Calculated properties

amorphous InGaZnO₄ with a low mass density of 4.75 g cm⁻³, In atom (neighbours O at 2.10, 2.11, 2.14, 2.21 and 2.38 Å; nearest metal Zn at 2.75 Å; 5.88 Å from the defect) at an O vacancy holding one H (charge 0; as H on metal; the missing O was bonded to 2 In and 1 Ga; nearest metals Ga at 1.6 Å, In at 2.3 Å, In at 3.2 Å, Ga at 3.3 Å and In at 3.6 Å) / LAK on r²SCAN geometries (remark: a learned potential made the glass; this form is never the stable one in HSE06) / s-projected atomic spin population (PAW sphere): 0.003 electrons / np↑ − np↓ within the atomic PAW sphere: 0.003 electrons / nd↑ − nd↓ in the atom's PAW sphere: 0.001 electrons